{"compound": "Ta3Ru5B2", "space_group": "P4/mbm, no. 127", "system": "Hf substituting for Ta (Hf_{Ta}) (8-fold site), 1/12 substitution", "method": "rev-vdW-DF2", "density of states within about 0.4 eV of the Fermi energy [states/eV per atom]": 0.234}
{"compound": "LaY2NbO7", "space_group": "Cmcm, no. 63", "method": "DFT-PBEsol", "reciprocal of the direction-averaged inverse hole effective mass [m₀]": 1.918}